Formula & Space group & Case & Method & Remark & N offset from the closest perfect-lattice Ni site [angstrom] \\
\hline
nickel monosilicide & Pnma & N at a vacancy of Ni near Ni on Si's site & r²SCAN & another form has nearly the same energy & 1.06 \\